{"formula": "zinc-blende SiGe", "sg": "F-43m", "case": "interstitial vanadium (V, which isn't a vacancy), an ordered alloy, charge +2, spin 3/2, about Td symmetry, nucleus: V with 4 Si at 2.51 Å and 6 Ge at 2.81 to 2.82 Å, part of the defect and with the most spin", "xc": "hybrid DFT (HSE06)", "remark": "transition-metal guests' couplings missed their lab check; the orbital term is left out, and may be large", "⁵¹V principal hyperfine parameter Aii closest to zero [MHz]": -68.8, "principal ⁵¹V hyperfine coupling constant of intermediate magnitude [MHz]": -68.8, "strongest principal component of the vanadium-51 hyperfine coupling [MHz]": -68.8, "core-electron contribution to the ⁵¹V Fermi contact coupling [MHz]": -196}